ZnRbCsS (F-43m) was studied in PBEsol (remark: doubtful: two programs disagree under PBEsol), where its static dielectric constant ε_0 equals 26.2.
InGa2PBi2 (I-4m2) was studied in HSE06, where its mean atomic volume equals 29.6 Å³ per atom.
Within WC, Ti2Nb2Ru (R-3m) is found to have a calculated bandgap energy of 0.00 eV.
Zn4SeS3Br4 (P1) was studied in r2SCAN, where its static dielectric constant ε_0 equals 7.4.
PbSiC (P-3m1) was studied in MS1, where its formation energy equals 0.85 eV/atom.
Fe2Sr2OS2Cl2 (I4/mmm) (+2% uniaxial deformation along [001]) was studied in PBEsol, where its D(E) averaged from about 0.2 eV below to about 0.2 eV above E_F equals 0.399 states/eV per atom, its electron spin polarization in an energy window around E_F equals -69.81 %, its maximum site-projected spin moment equals 3.353 μ_B, its strain energy per atom equals 1.834 meV/atom and its longitudinal stress in uniaxial tension (+) or compression (−) equals 1.625 GPa.
NbLuO4 (F-43m) was studied in BEEF-vdW, where its formation energy equals -3.04 eV/atom.
Within HISS, In2La2O2Se3S (Pmc21) is found to have a mean atomic volume of 21.2 Å³ per atom.
Within r2SCAN+SOC, V2GeC (P63/mmc) is found to have a D(E) averaged from about 0.2 eV below to about 0.2 eV above E_F of 0.609 states/eV per atom.
Within r2SCAN, Al4PtLaGe2 (R-3m) is found to have a formation energy of -0.77 eV/atom.
Within PET-OMAD-S (machine-learned potential), SnAgCuBaGe (C2) (with the lattice vectors of BaAuAgSnGe) (remark: without LO-TO splitting) is found to have a highest phonon wavenumber at q = 0 (without LO–TO splitting) of 173 cm-1.
Within LDA, Ge4S2SeTe (Cm) is found to have a formation energy of -0.25 eV/atom.